r2SCAN ΔSCF on HSE06 geometries run on Al0.25Ga0.75N with Si3N4 films on its polar faces, N atom (bonded to 2 H at 1.01 to 1.04 Å and 2 Si at 1.77 to 1.93 Å; 4.1 Å from the defect's centre; 1.4 Å into the amorphous Si3N4 from the interface at the N face (000-1) of Al0.25Ga0.75N) at an N vacancy (charge +3; 3.7 Å into the amorphous Si3N4 from the interface at the N face (000-1) of Al0.25Ga0.75N) in a stack (remark: atoms' shifts narrowly missed their lab check; one small model of the interface; includes a wider rearrangement of the stack; atoms move off their sites; a bond of the stack has broken) finished: core-level N 1s binding-energy shift (relative to the same atom without the defect) = 2.93 eV
r2SCAN ΔSCF on r2SCAN+rVV10 geometries run on hydroxylated monoclinic ZrO2(-111), with 4.5 bridging OH per nm², O atom (bonded to C, and to Zr of the surface) of intact adsorbed MeCHO, coverage 0.75 per nm² (remark: not checked against measurements; a bond of the surface opens) finished: core-level O 1s binding-energy shift (relative to O bonded to C in gaseous MeCHO) = -3.00 eV, initial-state part of the O 1s shift (relative to O bonded to C in gaseous MeCHO) = -0.81 eV, final-state (screening) part of the O 1s shift (relative to O bonded to C in gaseous MeCHO) = -2.19 eV
DFT (r2SCAN) run on amorphous indium gallium oxide with an atomic In:Ga ratio of 1:5, O atom (bonded to 1 In and 2 Ga; 3.88 Å from the defect) at an O vacancy (charge +2; the missing O was bonded to 3 Ga; nearest metals Ga at 1.8 Å, Ga at 2.0 Å, Ga at 2.3 Å, Ga at 2.5 Å and Ga at 3.2 Å) (remark: not checked against measurements; a learned potential made the glass; includes a lasting rearrangement of the glass; without the cell's charged background, about 0.2 eV higher per unit of positive charge; with the core hole its sign may differ) finished: initial-state O 1s binding-energy shift (relative to its element's mean in the defect-free film) = 0.20 eV, initial-state O 1s binding-energy shift (relative to the same atom without the defect) = 0.55 eV
DFT (r2SCAN) run on wurtzite AlN [P63mc], C on Al's site, net spin 0 μB at charge +1 and 1 μB at charge 0 (remark: such energies were too low in their lab check) finished: vertical photoionization energy (electron release from charge 0) = 2.97 eV, vertical emission energy if radiative (hole capture at charge 0) = 1.94 eV
r2SCAN+rVV10 run on amorphous SiO2 terminated with free OH groups at 1.4 per nm², etch step (*O)2SiF2 + Cl2(g) → (*O)SiClF2 + *OCl (Cl2 breaking the Si-O back bond; once the site has reacted with 1 HF), central Si with r(Si–F) = 1.58, 1.58 Å and r(Si–O) = 1.59, 1.61 Å before reaction, scissile bond 1.61 Å, A_cell = 1.45 nm² (remark: one patch of a glass that a learned potential made; one site of one small amorphous model; other bonds change too; the surface is metastable, as it has a lower form) finished: zero-point correction to the activation barrier (from the adsorbed state) = -0.02 eV, zero-point correction to the transition-state energy (relative to the separated reactants) = 0.00 eV, zero-point correction to the reaction energy (from the separated reactants to the product) = 0.00 eV
DD-PBE0 on HSE06 geometries run on c-In2O3, ruthenium incorporated on the indium sublattice, charge +1, spin 1, on the In site with 6 O at a mean 2.18 Å, about Ci symmetry, nucleus: In with 6 O at 2.12 to 2.30 Å, 3.34 Å from the atom with the most spin, mean of 2 alike (remark: the isotropic part lacks core polarization) finished: isotropic ¹¹⁵In hyperfine coupling a = 71.7 MHz, axial ¹¹⁵In hyperfine coupling b (A∥ = a + 2b) = 3.21 MHz
ωB97M-V/SMD//B3LYP-D4 run on aqueous Si–N bond cleavage in Si(NHSiH3)2(NH2)-NH2 (Si3N4 cluster model) by H2O with the assistance of NH3, microsolvated by 3 extra waters, 1 mol/L etchant, associative route (remark: this method missed its lab check) finished: electronic energy of the reactant complex relative to the separated reactants = -40.3 kJ/mol, electronic energy of the first transition state relative to the separated reactants (Si-O forms and H transfer) = -5.3 kJ/mol, electronic energy of the first intermediate relative to the separated reactants (adduct) = -19.8 kJ/mol, electronic energy of the second transition state relative to the separated reactants (2 H transfers) = -8.8 kJ/mol, electronic energy of the second intermediate relative to the separated reactants (adduct) = -71.7 kJ/mol, electronic energy of the third transition state relative to the separated reactants (Si-N breaks) = -64.6 kJ/mol
r2SCAN+rVV10 run on substrate-free Hf0.5Zr0.5O2 film 6 cation layers thick, cut parallel to the (111) plane of the monoclinic P21/c crystal, Hf and Zr in alternate planes, bare, doped with 1 Si for Hf per 49 Å² cell, dopants in the second cation layer (remark: this method missed its lab check) finished: segregation energy from the film's middle (negative if favorable) = -0.605 eV per Si
r2SCAN ΔSCF run on amorphous In-Ga-Zn oxide (In:Ga:Zn = 1:3:6), In atom (neighbours O at 2.05, 2.07, 2.13, 2.16 and 2.17 Å; nearest metal Ga at 3.07 Å), defect-free, quenched sample 8 (remark: not checked against measurements; a learned potential made the glass) finished: core-level In 3d binding-energy shift (relative to its element's mean in the defect-free film) = -0.29 eV
harmonic transition-state theory on rev-vdW-DF2 run on reaction Ir(EtCp)(chd)* + O* → Ir(EtCp)* + cyclo[CH(O)CHCH2CH2CHCH]* on Ir(111) precovered with 5.0 O per nm², 1.61 nm² cell, chd: 1,3-cyclohexadiene (remark: this method missed its lab check on clean surfaces' barriers; an adsorbed state may be short-lived; the barrier may be too high, as the path starts above the reactants' lowest state; a lower path, on which other bonds change too, may exist; the barrier may be too low, as DFT didn't follow the whole path; the path may rise further; only an estimate, as no saddle converged; may be too fast, as any rise to the separated fragments isn't counted) finished: log10 of the forward rate constant in s⁻¹ (200 °C, per site at unit coverages) = -12.6, log10 of the forward rate constant in s⁻¹ (300 °C, per site at unit coverages) = -8.1, log10 of the forward rate constant in s⁻¹ (400 °C, per site at unit coverages) = -4.9
PW6B95-D3(BJ)//ωB97X-D3(BJ) run on gas-phase oxidative addition CuCp + SiH2Cl2 → CuH(SiHCl2)Cp (remark: the same calculation in ωB97M-V missed its lab check on activation energies; part of the path wasn't followed, so the barrier may be higher) finished: transition-state enthalpy at 298 K (relative to the separated reactants, triplet path) = 157.1 kJ/mol
r2SCAN ΔSCF on HSE06 geometries run on Al0.25Ga0.75N coherently grown on (0001)-oriented GaN, N atom (bonded to 4 Ga at 1.93 to 1.97 Å; 3.2 Å from the defect's centre; 3.6 Å into the GaN from the interface at the N face (000-1) of GaN) at an N vacancy (charge +1; 3.6 Å into the GaN from the interface at the N face (000-1) of GaN) in a stack (remark: atoms' shifts narrowly missed their lab check; one small model of the interface; the alloy is an ordered stand-in) finished: core-level N 1s binding-energy shift (relative to the same atom without the defect) = 0.38 eV
DFT (r2SCAN) run on Si diffusion along the coincidence interface of Cu(111) with Si-terminated 3C-SiC(111), domain-matched at 13:9 surface unit cells, 13.9° twist, SiC carrying strains of -1.4% and -1.4% (remark: this method missed its lab check; an idealized interface; may depend on the cell's width) finished: migration barrier of the Si interstitial or interstitialcy (along [-101]) = 0.94 eV, migration barrier of the Si interstitial or interstitialcy (along [1-21]) = 0.94 eV
r2SCAN+rVV10 run on hydroxylated monoclinic HfO2(-111) with 2.3 terminal and 2.3 bridging OH/nm², reaction O-H* + Cu(hfac)(vtms) → O-Cu(vtms)* + Hhfac (first ligand exchange; vtms = vinyltrimethylsilane), surface cell area 1.31 nm² (remark: this method missed its lab check on barriers; a higher saddle may lie on the way; a lower path may exist; other bonds change too) finished: activation barrier (from the adsorbed state) = 1.99 eV
transition-state theory on HSE06-D3(BJ)//r2SCAN+rVV10 with a CCSD(T) cluster correction run on H-covered Si(111), reaction Cl(g) + H* → HCl(g) (abstraction by a radical) at a surface Si atom, 1.15 nm² cell (remark: r2SCAN+rVV10 missed its lab check on barriers; a lower path may exist; a state is metallic, and so sensitive to the k-mesh; its electronic state is in doubt; other bonds change too; the surface has already gained unpaired spins) finished: log10 of the rate constant of crossing the barrier in s⁻¹ (from the adsorbed state, 400 °C) = 6.8, log10 of the rate constant of crossing the barrier in s⁻¹ (from the adsorbed state, 600 °C) = 8.4, log10 of the rate constant of crossing the barrier in s⁻¹ (from the adsorbed state, 800 °C) = 9.4, log10 of the rate constant of crossing the barrier in s⁻¹ (from the adsorbed state, 1000 °C) = 10.1
r2SCAN ΔSCF on r2SCAN+rVV10 geometries run on Cl-terminated Si(111) (one Cl per top-layer Si atom), surface Si atom (bonded to 3 Si, and to C of the adsorbate; 2.0 Å below the adsorbate-free surface's top heavy atom) beside reacted AlMe2(OiPr) (split into C4H10AlClO (with Cl from the slab, with no bond to the surface) and CH3 (on Si)), adsorbed at an areal density of 0.87/nm² (remark: its lab check passed, but had no case like this; other products may be lower) finished: core-level Si 2p3/2 binding energy (from the vacuum level of the adsorbate-free surface, calibrated to one measured line) = 105.11 eV, core-level Si 2p3/2 binding-energy shift (relative to the substrate's own line) = 0.04 eV, initial-state part of the Si 2p3/2 shift (relative to the substrate's own line) = -0.21 eV, final-state (screening) part of the Si 2p3/2 shift (relative to the substrate's own line) = 0.25 eV
DFT (r2SCAN) run on ordered Hf0.5Zr0.5O2 [Pc], pair made of tungsten incorporated on the hafnium sublattice and lanthanum incorporated on the zirconium sublattice, polar orthorhombic, layer-by-layer Hf/Zr ordering on (001), defect charge +1 (remark: such values missed their lab check) finished: initial-state O 1s binding-energy shift from the perfect crystal (one atom 3.9 Å from the defect's centre) = -0.15 eV, initial-state O 1s binding-energy shift from the perfect crystal (one atom 4.2 Å from the defect's centre) = -0.09 eV
RPBE//r2SCAN+rVV10 run on Ge(001)-(2×1) with no spectator adsorbates around the reaction site, reaction SnH3* → SnH2* + H* (decomposition of an adsorbed fragment; the group's H moves to a surface Ge atom that is bonded to its site, and its Sn atom bonds to a surface Ge atom that is bonded to its site) at neighbouring atoms of two dimers in one row (Ge-SnH3 and Ge-H), surface cell area 2.56 nm² (remark: not checked against measurements; a state with two lone dangling bonds may have a lower, spin-polarized form) finished: reaction energy = 0.15 eV
r2SCAN with a full core hole run on amorphous InGaZnO4 (cooled at 270 K/ps), O atom (neighbours Ga at 1.92 Å (which has 4 O), Zn at 1.96 Å (4 O), Zn at 2.07 Å (4 O), Zn at 2.08 Å (4 O); 2.9 Å from the defect) at an O vacancy (charge +2; the missing O was bonded to 2 In and 2 Zn; nearest metals In at 2.4 Å, Zn at 2.4 Å, In at 2.4 Å, Zn at 2.5 Å and Zn at 3.2 Å), 1 eV broadening, energy scale calibrated to ZnO's measured peak (remark: not checked against measurements; a learned potential made the glass) finished: peak cross-section of the O K-edge absorption (the only peak) = 1.36 Mb
HSE06 on r2SCAN geometries run on BN in the cubic F-43m structure with 1.56% of the N atoms replaced by Si (1.3×10²¹ cm⁻³), neutral dopants in a periodic supercell, lattice constants fixed at the undoped r2SCAN values, 3m site symmetry, without SOC (remark: not checked against measurements; another form is close in energy, and other methods may prefer it) finished: band velocity relative to the undoped band's (corrected for the array's band folding, valence band, at the level that one hole per dopant would reach) = 0.83, spectral weight kept by the unfolded band (valence band, at the level that one hole per dopant would reach) = 82 %, share of the band on Si (valence band, at the level that one hole per dopant would reach) = 0.9 %, share of the band on the replaced atom before doping (valence band, at the level that one hole per dopant would reach) = 1.3 %
DFT (PBEsol) run on cubic Mo [Im-3m], random substitution of molybdenum by chlorine, concentration of 12.0 per 100 host sites (remark: many defects may have changed form on relaxing) finished: density of states at the Fermi level = 0.66 states/(eV atom)
ωB97M-V//r2SCAN+rVV10 run on α-AlF3(01-12) with one added AlF3 unit, reaction Al* + 3 F* + 2 NH3(g) → AlF(NH2)2(g) + 2 HF(g) at the added Al atom (originally bonded to 5 F), 1.92 nm² cell (remark: r2SCAN+rVV10 missed its lab check on which materials etch) finished: overall reaction energy per atom removed = 5.13 eV
ωB97X-D3(BJ) run on gaseous Y(iPr-fmd)3⁺, doublet, cation of: tris(N,N'-diisopropylformamidinato)yttrium finished: Hirshfeld charge on the Y atom = 0.67 e, least positive Hirshfeld charge on one N,N'-diisopropylformamidinato ligand = -0.09 e, most positive Hirshfeld charge on one N,N'-diisopropylformamidinato ligand = 0.53 e, Hirshfeld spin population on the Y atom = 0.01, lowest Hirshfeld spin population on one N,N'-diisopropylformamidinato ligand = 0.00, highest Hirshfeld spin population on one N,N'-diisopropylformamidinato ligand = 0.98
ωB97M-V/SMD//B3LYP-D4 with no outer waters run on aqueous [Cu(H2PO4)3(H2O)2]⁻, square pyramidal, doublet, ligand bound by 3 phosphoryl O, protonated at phosphoryl O ×6; ligand, in any protonation state: phosphate finished: HOMO energy = -10.373 eV, LUMO energy (may be a diffuse state) = -0.647 eV, continuum solvation energy = -330.6 kJ/mol, dipole moment (about the center of mass) = 14.10 D